* Pb2HfZrO6 [P4/mmm]: DFT-r2SCAN calculated energy gap 2.9 eV